| Formula | Symmetry | System | Functional | Remark | Result |
|---|---|---|---|---|---|
| Y-doped ferroelectric orthorhombic HfO2 (Pca2_1) with 12.5% of the cations substituted, the dopants clustered on neighboring sites and charge-compensating vacancies on 3.12% of the O sites | - | unclamped Hf28Y4O62 supercell, homogeneous polarization inversion that interconverts the polar and nonpolar layers | DFT (PBEsol) | the same calculation in r2SCAN+rVV10 missed its lab check; real films switch at far lower fields | forward-switching intrinsic Ec, from the steepest gradient of the energy–polarization path 9.9 MV/cm; theoretical intrinsic coercivity from the steepest slope of the polarization-reversal path, backward 3.6 MV/cm |
| OH- and H-passivated Si(100)-2×1 with one of each per dimer, lined up on opposite sides of the dimer row | - | reaction O-H* + O-Ti(NMe2)3* → (O)2Ti(NMe2)2* + HNMe2 (later ligand exchange; following O-H* + Ti(NMe2)4 → O-Ti(NMe2)3* + HNMe2; the grafted Ti is bonded to one O of the surface), in-plane supercell area of 1.18 nm² | HSE06-D3(BJ)//r²SCAN+rVV10 | r2SCAN+rVV10 missed its lab check on barriers; may be largely strain; the saddle covers only part of the step | reaction barrier 0.31 eV; back-reaction barrier from the surface-bound products 0.69 eV; overall barrier for reaction and desorption, taken as the largest uphill energy difference from any earlier to any later state 0.38 eV |
| Na2Si2O5 in non-crystalline form | - | reaction Na-O + H2 → Na-H + H-O of one molecule with one Na-O bond, typical Na–O bond of 2.24 Å, with 5 O around the attacked Na and 1 Si plus 3 Na on the leaving O, at angles of 86°, 116° and 120° to the bond, after reaction | r²SCAN+rVV10 | a learned potential made the glass; other bonds change too; the attacked bond doesn't fully break | Bader atomic charge Q of the attacked sodium centre 0.86 e; leaving O Bader charge -1.53 e; Bader charge q of the attacking H from the incoming molecule -0.75 e; Bader charge on the transferred H atom 0.65 e |
| amorphous indium-zinc oxide (5:1 In:Zn) | - | O atom (neighbours In at 2.08 Å (which has 4 O), In at 2.20 Å (5 O), In at 2.23 Å (5 O), In at 2.23 Å (6 O); 2.69 Å from the defect) at an O vacancy holding one H (charge +1; as H on metal; the missing O was bonded to 2 In and 2 Zn; nearest metals Zn at 1.9 Å, In at 2.2 Å, In at 2.3 Å, Zn at 2.7 Å and In at 3.8 Å) | LAK ΔSCF on r²SCAN geometries | not checked against measurements; a learned potential made the glass; without the cell's charged background, about 0.2 eV higher per unit of positive charge | O 1s binding energy relative to the average for oxygen in the defect-free film 0.18 eV |
| orthorhombic titanium disilicide | #63 | cleavage along the (011) plane, C49 structure, a < c < b, corrugated cleavage plane with the two sides interlocking by 0.40 Å, Si-terminated on both sides | r2SCAN meta-GGA | not checked against measurements | relaxed W_sep (1×1 cell, total for the two surfaces) 3.38 J/m² |
| out-diffusion of nitrogen at the stepped (10-15) surface of ruthenium | - | least strongly bound atom of the N adlayer (4.9 nm⁻², 5 per cell), from its lowest-energy site within 2.15 Å below the surface to its lowest-energy adsorption site, other adatoms remaining on the surface | BEEF-vdW + harmonic transition-state theory on rescaled rev-vdW-DF2 geometries and vibrations | not checked against measurements; a lower route may have been missed | common logarithm of the first-order rate constant (s⁻¹) at 200 °C 9.0; common logarithm of the first-order rate constant (s⁻¹) at 300 °C 9.7; common logarithm of the first-order rate constant (s⁻¹) at 400 °C 10.3 |
| B diffusion along the coincidence interface of Rh(111) with TiN(001) | - | lattices matched 16:11 by surface cells, in-plane rotation 4.3°, TiN lattice strained to fit by 2.4% and -0.8% | RPBE | the same calculation in r2SCAN missed its lab check; an idealized interface | activation energy for migration of interstitial B along [-101] 1.85 eV; activation energy for migration of interstitial B along [1-21] 1.85 eV |
| adsorbate-free Mo(110) | - | C atom (bonded to H and 2 C, and to Mo of the surface; C-C 1.45 Å, C-surface Mo 2.20 Å; one of 3 alike) of intact adsorbed aniline, coverage 0.89 × 10¹⁴ cm⁻² | PBEsol ΔSCF on r²SCAN+rVV10 geometries | not checked against measurements | core-level C 1s binding-energy shift (relative to C bonded to H and 2 C in gaseous aniline, a mean over 3 such atoms, after adding the adsorbate-free surface's work function) -0.77 eV |
| hexagonal dipalladium silicide | #189 | vacancy-mediated Ti diffusion, Pd sublattice, paired with V_Pd, rich limits at the elemental references or the onset of spontaneous vacancy formation, other compounds not considered | PBEsol on r²SCAN geometries | the same calculation in r2SCAN missed its lab check; diffusion in real samples may be far faster | activation energy of diffusion with equilibrium vacancies, Pd-rich 3.14 eV; activation energy of diffusion with equilibrium vacancies, Si-rich 1.99 eV |
| amorphous indium-gallium oxide (1:2 In:Ga) | - | O atom (neighbours Ga at 1.83 Å (which has 4 O), Ga at 1.86 Å (4 O), Ga at 1.94 Å (3 O); 3.0 Å from the defect) at an O vacancy (charge 0; the missing O was bonded to 1 In and 2 Ga; nearest metals Ga at 1.6 Å, Ga at 1.7 Å, In at 2.2 Å, In at 3.3 Å and Ga at 3.5 Å), broadening = 1 eV, energy calibrated to expt. ZnO peak | LAK with a full core hole on r²SCAN geometries | not checked against measurements; a learned potential made the glass | oxygen K-edge photoabsorption cross section at peak 1 of 3 1.23 Mb; σ_peak (O K-edge, 2nd of 3 peaks) 0.77 Mb; photoabsorption cross-section σ at the 3rd of 3 O K-edge peaks 0.41 Mb |
| SnO2 in non-crystalline form | - | reaction Sn-O + CH3OH → Sn-OCH3 + H-O of one molecule with one Sn-O bond, single typical site: bond length 2.28 Å, Sn under attack with 6 O neighbors, departing O with 3 Sn neighbors and angles to the bond of 100° and 136° | rev-vdW-DF2 on r²SCAN+rVV10 geometries | the same calculation in r2SCAN+rVV10 missed its lab check on reaction energies; a learned potential made the glass; other bonds change too; the search is unsure in glasses with a metal; the molecule falls apart with no barrier | energy of the product minus that of the free molecule plus the empty glass 3.74 eV |
| amorphous In-Ga oxide (In:Ga = 2:1) | - | O atom (bonded to 3 In and 1 Ga at 1.93 to 2.27 Å), defect-free, quenched sample 8 | LAK on r²SCAN geometries | such values missed their lab check; a learned potential made the glass | ¹⁷O quadrupole coupling constant (C_Q) -2.29 MHz |
| V_O near the interface of orthorhombic HfO2 with its (100) face on amorphous SiO2 | - | 3.0 Å inside o-HfO2 from interface #1, site with 4 Hf neighbours | TASK | one site in one model; the same calculation in HSE06 missed its lab check | (+2/+1) charge transition level above the VBM of orthorhombic HfO2 3.50 eV; (+1/0) charge transition level above the VBM of orthorhombic HfO2 3.75 eV; (0/-2) charge transition level above the VBM of orthorhombic HfO2 4.98 eV |
| splitting of surface-bound CH3CH2OH into surface-bound CH2CH2OH and one hydrogen adatom on rhodium (111) precovered with methylcyclopentadienyl at an areal density of 1.9 nm⁻² | - | in-plane cell area 1.57 nm² | r²SCAN+rVV10//rev-vdW-DF2 | the same calculation in rev-vdW-DF2 missed its lab check on clean surfaces' barriers; the slab's lower magnetic state isn't used; it binds differently on the clean surface; the clean surface's cell may differ in width | ΔEa,app (covered − clean), with gas-phase reference states 0.26 eV |
| Si0.5Ge0.5(100)-(2×1):H (one H per dimer atom) | - | etch step (*Si)GeF3 + HF(g) → *SiH + GeF4(g) (HF breaking the last Ge-Si back bond; once the site has reacted with 2 HF), at the Ge atom initially coordinated to three F at 1.73, 1.75 and 1.75 Å and one Si at 2.39 Å, breaking the 2.39 Å bond, 1.22 nm² supercell | r²SCAN+rVV10 | its k-points omit Γ, so the gap may be too wide; one random arrangement of the alloy | calculated band gap of the thin slab before the reaction step, including surface states 1.81 eV; calculated energy gap Eg of the thin slab with its surface states at the transition state 1.61 eV |
| polar orthorhombic (Pca21) Hf0.5Zr0.5O2 with Sr on 3.12% of the cation sites and compensating vacancies on 1.56% of the O sites | - | (001) film at 0% biaxial strain, one quasi-random Zr16Hf15SrO63 cell, uniform polarization reversal with oxygen crossing the cation planes, through Pbcm | r²SCAN+rVV10 | this method missed its lab check; real films switch at far lower fields | forward-switching intrinsic Ec, from the steepest gradient of the energy–polarization path 16.8 MV/cm; theoretical intrinsic coercivity from the steepest slope of the polarization-reversal path, backward 17.3 MV/cm |